Computed values

At the r²SCAN+rVV10 level, the etch step (*O)2SiF2 + FNO(g) → (*O)SiF3 + *ONO (FNO breaking the Si-O back bond; once the site has reacted with 1 HF) on F-terminated α-cristobalite SiO<sub>2</sub>(101) (4.9 F nm⁻²) (simulation cell of 1.63 nm²) (remark: this method missed its lab check on barriers; a lower path may exist) shows an activation barrier (from the adsorbed state) of 0.47 eV, a transition-state energy (relative to the separated reactants) of 0.26 eV, a reverse barrier of 0.55 eV and an overall barrier (largest rise from any state to a later one) of 0.47 eV. According to r²SCAN + harmonic transition-state theory, oxygen vacancy (V_O) close to the interface between amorphous ZrO<sub>2</sub> and amorphous Al<sub>2</sub>O<sub>3</sub> (0.9 Å into the amorphous Al2O3 from interface 1, total charge +1, reaction: H in the O vacancy → the vacancy + H on a nearby anion) (remark: one path at one site in one model; the products have a lower arrangement; only H's modes are counted; no tunnelling; not checked against measurements) has a kinetic isotope effect on the reverse rate, hydrogen over deuterium (at 125 °C) of 4.0 and a kinetic isotope effect on the reverse rate, hydrogen over deuterium (at 400 °C) of 2.3. At the RPBE//rev-vdW-DF2 level, HCO* → CO* + H* on the Si-terminated tetragonal MoSi<sub>2</sub>(112) surface shows an activation barrier from the adsorbed reactant of 0.85 eV. At the r2SCAN meta-GGA level, Cl at the Σ7(321)[-111] symmetric tilt GB in bcc Mo (at interstitial sites, 5.38 atoms nm⁻² of solute) (remark: the solute changed the boundary's structure) shows a shortest Cl-Mo distance of 2.49 Å, a shortest Cl-Cl distance of 2.73 Å, a Bader charge of the Cl solute of -0.78 e and an expansion normal to the boundary, relative to the clean one of 0.72 Å. At the rev-vdW-DF2 level, an ordered monolayer of the alkyne C20H38 (Si-H* + R-C≡CH → Si-CH=CHR*, R = octadecyl) on Si(111), with one H on each top Si atom (5.21 molecules per nm², 2 per cell) (remark: this kind of calculation missed its lab check) shows a monolayer thickness (from the uncoated surface's top atom to the molecules', not counting H) of 20.5 Å. At the r²SCAN + transition-state theory level, interstitial H in amorphous InGaZnO4 of low density (5.53 g/cm³) (168-atom sample no. 8) (remark: a learned potential made the glass; the activation energy is too high, to judge by measurements) shows a log10 of the defect's diffusivity in cm²/s (charge +1, at 100 °C) of -18.9, a log10 of the defect's diffusivity in cm²/s (charge +1, at 200 °C) of -15.1, a log10 of the defect's diffusivity in cm²/s (charge +1, at 300 °C) of -12.7 and a log10 of the defect's diffusivity in cm²/s (charge +1, at 400 °C) of -10.9. According to PBE0-D3(BJ) on r²SCAN+rVV10 geometries, the reaction Si-N + H2 → Si-H + H-N of one molecule with one Si-N bond in non-crystalline Si<sub>3</sub>N<sub>4</sub> (average of 3 typical bonds) (remark: the same calculation in r2SCAN+rVV10 missed its lab check on reaction energies; a learned potential made the glass; many such bonds gave no path; at some sites the attacked bond doesn't fully break) has a reaction energy (from the free gas and the empty glass, negative if favourable) of 1.03 eV. At the ωB97M-V without VV10//ωB97X-D3(BJ) level, gaseous V(SiH3)3 (name: tris(silyl)vanadium) (remark: not checked against measurements) shows a mean static electronic polarizability of 19.6 Å³. At the r²SCAN+rVV10 level, the reaction C2H5O* → C2H4 + O* + H* at a full inhibitor layer of ethanol (bound by EtOH + OH* → C2H5O* + H2O; 4.1 per nm²) on amorphous TiO<sub>2</sub> surface with an OH density of 4.1 nm⁻² (A = 1.46 nm² per cell) (remark: this method missed its lab check on layers' densities and losses; one patch of a glass that a learned potential made) shows an activation barrier of 1.59 eV, a reaction energy (to the adsorbed products) of 0.30 eV, a reaction energy (to the separated products) of 0.77 eV and a desorption energy of the gaseous product of 0.47 eV. At the PBE0-D4//rev-vdW-DF2 level, the sublimation Al2(C7H17N2)2H4(s) → Al2(C7H17N2)2H4(g) (C7H17N2 has SMILES CN(C)CC(C)(C)C[NH-]) (molecular solid, space group: P21/c, formula units per primitive cell: 2, packing: hypothetical, from the Ga analog) (remark: the same calculation in rev-vdW-DF2 missed its lab check on differences between like compounds) shows a static sublimation energy (no vibrations) of 80.0 kJ/mol, a sublimation enthalpy at 298 K (estimated as the static energy minus 2RT) of 75.0 kJ/mol and a D4 dispersion part of the static sublimation energy of 117.3 kJ/mol. According to PW6B95-D3(BJ)//ωB97X-D3(BJ), the homogeneous gas-phase protolytic reaction between MoO<sub>2</sub>F<sub>2</sub> and CH<sub>3</sub>OH producing MoO<sub>2</sub>(CH<sub>3</sub>O)F and HF (remark: the same calculation in ωB97M-V missed its lab check on activation energies) has an activation enthalpy at 298 K (from separated reactants, singlet path) of 10.2 kJ/mol. According to CCSD(T)//ωB97X-D3(BJ), the Mn⁺ + OAc + 2e⁻ product channel in the electron ionization of gas-phase Mn(OAc) (remark: not checked against measurements) has a thermochemical threshold energy at 0 K of 11.23 eV. At the DFT-LDA level, orthorhombic Pca2_1 Hf<sub>0.5</sub>Zr<sub>0.5</sub>O<sub>2</sub> with Al and Ce on 12.5% and 6.25% of the cation sites and compensating V_O on 3.12% of the O sites (fully relaxed, single Hf<sub>13</sub>Zr<sub>13</sub>Al<sub>4</sub>Ce<sub>2</sub>O<sub>62</sub> SQS) (remark: not checked against measurements) shows a computed band gap (counting any defect levels) of 1.69 eV. At the one-shot HSE06 on r²SCAN+rVV10 orbitals and geometries level, a free-standing (010) film of 6 cation layers cut from monoclinic (P21/c) HfO2 (with 2 HCl taken up on each face per 26 Å² cell) (remark: not checked against measurements; sensitive to the arrangement of H; the k-mesh can miss a band edge) shows an electron affinity (from the bulk band edge, mean of both faces) of 3.43 eV. According to RPBE ΔSCF on r²SCAN+rVV10 geometries, an Al atom (bonded to 3 N, and to O of the surface) of intact adsorbed Al(NMe2)3 on Ru(0001)-(2×2) with 0.25 ML of O in hcp sites (adsorbed at a surface density of 0.99 × 10¹⁴ per cm²) (remark: not checked against measurements) has a core-level Al 2p3/2 binding-energy shift (relative to Al bonded to 3 N in gaseous Al(NMe2)3, after adding the adsorbate-free surface's work function) of -0.47 eV. According to r2SCAN meta-GGA, an In atom (bonded to 5 O; to 6 O without the defect; 3.89 Å from the defect) at interstitial H (charge -1; as a hydroxyl; nearest metals Ga at 2.4 Å, In at 2.6 Å, In at 2.7 Å, Ga at 2.8 Å and Ga at 2.9 Å) in amorphous InGaO_x (In/Ga = 1/1) (remark: not checked against measurements; a learned potential made the glass; the structure isn't a minimum in HSE06; metals trap two of the electrons, and in HSE06 such forms are almost never as stable as charge +1; includes a lasting rearrangement of the glass; without the cell's charged background, about 0.2 eV higher per unit of positive charge; with the core hole its sign may differ) has an initial-state In 1s binding-energy shift (relative to its element's mean in the defect-free film) of 0.23 eV and an initial-state In 1s binding-energy shift (relative to the same atom without the defect) of -0.23 eV. At the ωB97M-V without VV10//ωB97X-D3(BJ) level, gaseous CH2Br (name: bromomethyl radical) shows a dipole moment of 0.90 D. According to HSE06 hybrid DFT, the Au<sub>C</sub> defect in 4H-silicon carbide (polytype 4H, h site of the C sublattice, defect charge +3) (remark: from a small supercell, whose images affect the defect strongly) has a distance from Au to Si (the 3 nearest Si) of 2.29 Å, a stretching force constant between Au and Si (the 3 nearest Si) of 12.1 eV/Å², a distance from Au to Si (the 4th nearest Si) of 2.31 Å and a stretching force constant between Au and Si (the 4th nearest Si) of 10.9 eV/Å². At the ωB97M-V/SMD//B3LYP-D4 level, H<sub>3</sub>PO<sub>4</sub>-mediated Si–O bond scission in aqueous Si(OH)<sub>3</sub>-OZr(OH)<sub>3</sub> (a molecular model of zirconium silicate) (3 additional explicit water molecules, 1 M etchant, associative mechanism) (remark: this method missed its lab check; the change with temperature is unreliable; the metal has fewer neighbors than in many solids, so may react far more easily than its film; the metal may hold too few waters; forms with a further bridge, which can be much lower, were left out) shows a Gibbs energy barrier at 80 °C (largest rise from the reactants or any minimum reached first) of 69.7 kJ/mol, a log10 of the Eyring rate per bond in s⁻¹ (80 °C, 1 mol/L of etchant) of 2.6, a Gibbs energy barrier at 160 °C (largest rise from the reactants or any minimum reached first) of 71.1 kJ/mol and a log10 of the Eyring rate per bond in s⁻¹ (160 °C, 1 mol/L of etchant) of 4.4. According to r²SCAN+rVV10//rev-vdW-DF2, an adlayer of cod on Si-terminated PtSi(011) (axes b < a < c) (1.58 nm² cell, cod: 1,5-cyclooctadiene) (remark: not checked against measurements; may be too high, as it was run without spin) has a mean adsorption energy per adsorbate (negative if bound) (0.6 per nm²) of -2.28 eV, a mean adsorption energy per adsorbate (negative if bound) (1.9 per nm²) of -2.30 eV, a mean adsorption energy per adsorbate (negative if bound) (2.5 per nm²) of -2.32 eV and a mean adsorption energy per adsorbate (negative if bound) (3.2 per nm²) of -1.90 eV. At the r²SCAN+rVV10 on rescaled rev-vdW-DF2 geometries level, one P-for-Al substitution 2.9 Å deep in NiAl(100) with Al termination (remark: the same calculation in rev-vdW-DF2 missed its lab check on pure metals; the clean slab may be magnetic) shows a substitution energy (P taken from gaseous PH3 minus 3/2 H2, Al returned to solid Al) of 1.27 eV. At the scalar-relativistic r²SCAN level, a neutral Na atom interacting with a neutral Sc atom in vacuum (lowest potential curve found, separated-atom asymptote set to zero) (remark: not checked against measurements) shows an interaction energy (0.125 Å apart) of 11453.5 eV, an interaction energy (0.15 Å apart) of 8350.7 eV, an interaction energy (0.2 Å apart) of 4809.9 eV, an interaction energy (0.25 Å apart) of 3007.9 eV, an interaction energy (0.3 Å apart) of 2022.1 eV and an interaction energy (0.35 Å apart) of 1442.9 eV. According to ωB97X-D3(BJ), the reactant-side complex (gas-phase ligand exchange, Al(CH<sub>3</sub>)<sub>2</sub>Cl + AlI<sub>3</sub> → Al(CH<sub>3</sub>)<sub>2</sub>I + AlClI<sub>2</sub>) (spin singlet) has an entropy at 298 K and 1 bar relative to the separated reactants of -186.9 J/(mol K), a Al-Al distance (additional bond between the two reactants) of 2.80 Å, a Al-Al Mayer bond order (additional bond between the two reactants) of 0.17, a C-Al distance (additional bond between the two reactants) of 2.07 Å, a C-Al Mayer bond order (additional bond between the two reactants) of 0.73 and a total Hirshfeld charge on the first reactant's atoms of 0.00 e. At the r²SCAN on HSE06 geometries level, N on O's site next to interstitial H in α-Al2O3 in R-3c (charge +1, spin 1/2, about C1 symmetry, nucleus: N with 1 H at 1.03 Å and 4 Al at 1.93 to 2.22 Å, part of the defect and with the most spin) shows a quadrupole coupling eQVzz/h of ¹⁴N of 4.34 MHz and a net spin on the atom (in its Voronoi cell) of 0.611 electrons. At the HSE06 hybrid DFT level, a normal Si–Si bond in the vicinity of the Si<sub>0.5</sub>Ge<sub>0.5</sub>(001)/SiO<sub>2</sub> interface (Si<sub>0.5</sub>Ge<sub>0.5</sub> at the in-plane lattice constant of Si) (1.6 Å into the Si0.5Ge0.5 from interface 1, total charge 0, reaction: Si-Si + H2 → Si-H + H-Si) (remark: one path at one site in one model; the reactants have a lower arrangement; not checked against measurements) shows a forward barrier of 1.69 eV and a reaction energy (final less initial state) of 0.04 eV. At the r²SCAN with HSE06 band edges level, the Ga<sub>B</sub> defect in zinc-blende boron phosphide (chemical potentials referenced to the elemental phases) (remark: not checked against measurements) shows a formation energy with Fermi level in mid gap of 2.03 eV and a most stable charge with Fermi level in mid gap of 0.00 e. At the scalar-relativistic LDA level, a neutral Cr atom interacting with a neutral Rb atom in vacuum (lowest electronic state found, head-on collision, vs. center-of-mass energy) (remark: not checked against measurements) shows a distance of closest approach (at 1000 eV) of 0.569 Å and a distance of closest approach (at 3000 eV) of 0.3925 Å. At the r²SCAN+rVV10 level, B1-phase Ga<sub>0.75</sub>Sc<sub>0.25</sub>N with Gd occupying 2.08% of cation sites (fully relaxed, single Ga<sub>35</sub>Sc<sub>12</sub>GdN<sub>48</sub> SQS) shows an effective coordination number of Ga of 5.9, a mean bond length of Ga of 2.129 Å, an effective coordination number of Sc of 5.9, a mean bond length of Sc of 2.195 Å, an effective coordination number of Gd of 5.9 and a mean bond length of Gd of 2.290 Å. At the r²SCAN-D4/SMD//B3LYP-D4 level, the solution-phase reaction H<sub>2</sub>O + SiH<sub>2</sub>(GeH<sub>3</sub>)<sub>2</sub> → SiH(OH)(GeH<sub>3</sub>)<sub>2</sub> + H<sub>2</sub> (solvent: water) (1 M undissociated species in pure water, implicit solvent only) (remark: checked against only a few measurements) shows a Gibbs energy of reaction at 25 °C of -49.0 kJ/mol. At the LAK level, V_O defect in a stack of a-Al<sub>2</sub>O<sub>3</sub> sandwiched between Mo(110) electrodes (interface 2, a-Al<sub>2</sub>O<sub>3</sub> side, 7.3 Å from the electrode's surface plane, site bonded to 3 Al, 8.9×10¹³ /cm²) (remark: one site in one model) shows a charge state at the electrode's Fermi level of 0.00 e. At the HSE06 hybrid DFT level, migration of the chromium interstitial in aluminum nitride (path: the lowest for long-range travel within one plane, charge 0) (remark: a change of spin could lower the barrier; not checked against measurements) shows a migration barrier of 0.94 eV and a migration volume (positive if pressure raises the barrier) of 9.7 Å³.